DFT results

RPBE//r2SCAN+rVV10 run on a-HfO2 with an areal fluorine density of 6.7×10¹⁴ cm⁻², ligand transfer F* + SnCl4 → Cl* + SnFCl3, which hands Cl to a top Hf atom (originally bonded to 5 F and 1 O), in-plane supercell area: 1.19 nm2 (remark: not checked against measurements; one patch of a glass that a learned potential made; the surface is metastable, as it has a lower form) finished: ΔE_ads before reaction (negative if bound) = 0.26 eV, ΔEr from isolated reactants to desorbed products = 0.60 eV, reaction energy before product desorption, relative to the separated reactants = 0.81 eV, energy change on desorption of the gaseous product = -0.21 eV
transition-state theory on r2SCAN+rVV10 run on amorphous TiO2 with 4.1 OH per nm², H2 adsorbed on a full inhibitor layer of trimethoxy(propyl)silane (bound by Si(nPr)(OMe)3 + H* → SiC5H13O2* + CH4O; 2.0 per nm²), 1.46 nm² cell, gas at 10 Pa (remark: this method missed its lab check on layers' densities and losses; one patch of a glass that a learned potential made) finished: log10(θ) at adsorption-desorption equilibrium for the intact molecule, 250 °C, reactions ignored = -8.9
r2SCAN + spin-orbit coupling + Boltzmann transport with a constant mean free path run on C2ClLa2 (C2/c, No. 15), crystal structure from r²SCAN, cell edges b, c, a in order of increasing length (remark: the same calculation in r2SCAN missed its lab check; the mean Hall coefficient's sign depends on the scattering that is assumed; so anisotropic that a polycrystal's value can lie far from the mean; numerically unsure, as it hardly conducts in one direction) finished: ordinary ⟨RH⟩ (295 K, B → 0, orientation average) = 17.8 ×10⁻¹⁰ m³/C
RPBE//r2SCAN+rVV10 run on otherwise bare Si0.5Ge0.5(001)-2×1 surface, biaxially strained by −2.0% to match the in-plane lattice of Si, reaction Cl* + H* → HCl(g) (recombinative desorption) at neighbouring atoms of two dimers in one row (Si-Cl and Ge-H), 2.36 nm² simulation cell (remark: r2SCAN+rVV10 missed its lab check on barriers; one random arrangement of the alloy; the saddle may be that of another motion) finished: forward activation energy = 1.55 eV, reverse activation barrier measured from the adsorbed final state = 0.08 eV, energetic span δE, max(Ej − Ei) with state j after state i, desorption included = 1.55 eV
HSE06-D3(BJ)//r2SCAN+rVV10 with a ωB97M-V cluster correction run on Si(100)-(2×1) with a monolayer of hydrogen (one H on every dimerized Si), reaction Si-H* + SiH3(NSi2H6) → Si-SiH3* + disilazane (ligand exchange on a hydrogen-ended surface), computational cell spanning 1.18 nm^2 (remark: not checked against measurements) finished: Ea (from the adsorbed state) = 1.78 eV, energy of the transition state with respect to the infinitely separated reactants = 1.18 eV, E(TS) − E(adsorbed products) = 1.29 eV, overall barrier height including desorption, max(Ej − Ei) over all states i and later states j = 1.78 eV
RPBE + dilute-defect thermodynamics run on Re2Al (I4/mmm), 0.2 at.% excess Re (remark: the same calculation in r2SCAN missed its lab check on diffusion in compounds) finished: total effective activation energy (vacancy formation plus migration) for diffusion perpendicular to the c axis by Al vacancies at 300 °C = 4.70 eV, Q_eff ⊥ c (300 °C, Al antisite-vacancy pair, formation + migration) = 6.80 eV, Q_eff ⊥ c (300 °C, Re antisite-vacancy pair, formation + migration) = 4.66 eV
rev-vdW-DF2 run on cyclo[CH2CH2CH2CH2CH2] adsorbed on Si-terminated TiSi(210) (axes b < c < a) finished: ZPE change on adsorption = -0.02 eV, net QTAIM charge on the adsorbate = -0.07 e, adsorption-induced work function shift Δφ for a surface area of 0.97 nm² per adsorbate = -0.42 eV, highest harmonic wavenumber of the adsorbate = 3005 cm-1
a collision-limit estimate on ωB97M(2)//PBE0-D3(BJ) run on gas-phase reaction [Cu(OiPr)]2 → 2 Cu(OiPr) (remark: not checked against measurements) finished: log10 of an upper bound on the high-pressure rate constant in s⁻¹ at 200 °C = -7.8, log10 of an upper bound on the high-pressure rate constant in s⁻¹ at 300 °C = -3.1, log10 of an upper bound on the high-pressure rate constant in s⁻¹ at 400 °C = 0.2
HSE06 on r2SCAN geometries run on InGaZnO4 (amorphous, quench rate = 3 K/ps), O atom (bonded to 1 In and 3 Zn; 3.53 Å from the defect) at an O vacancy (charge +2; the missing O was bonded to 2 In, 1 Ga and 1 Zn; nearest metals In at 2.0 Å, Zn at 2.1 Å, Ga at 2.3 Å, In at 2.8 Å and In at 2.8 Å) (remark: such values missed their lab check; a learned potential made the glass; includes a lasting rearrangement of the glass) finished: electric quadrupole coupling constant C_Q of the O-17 nucleus = -2.95 MHz
rev-vdW-DF2 run on the reaction Al(CH3)Br* → Al(CH3)* + Br* on Mo(111) finished: stretched Al-Br bond length in the TS geometry (bond breaking) = 3.84 Å, transition-state imaginary-mode wavenumber with immobile slab atoms, sign dropped = 34 cm-1, net QTAIM charge on the adsorbate in the transition state = -0.23 e, ZPE correction to Ea,fwd = -0.01 eV
r2SCAN+rVV10 run on AlHMe2 adsorbed on Ru(0001), with a quarter layer of O in hcp hollows (2×2), non-dissociative adsorption, θ = 0.99 nm⁻² (remark: not checked against measurements; partly dissociated, with a bond stretched by over 18%; counts from the monomer, though the vapour can be largely dimers; at best metastable, as a reacted form is lower in r2SCAN+rVV10) finished: adsorption energy (negative if bound) = -2.85 eV
ωB97M-V//r2SCAN+rVV10 run on OH-terminated amorphous SiO2 (4.1 OH nm⁻²), reaction OH* + PhSH → SPh* + H2O (PhSH = benzenethiol), 1.45 nm² periodic slab model (remark: r2SCAN+rVV10 missed its lab check on barriers; one patch of a glass that a learned potential made; the slab has a lower form) finished: Ea from the adsorbed state = 1.96 eV, apparent activation energy relative to the separated reactants = 0.98 eV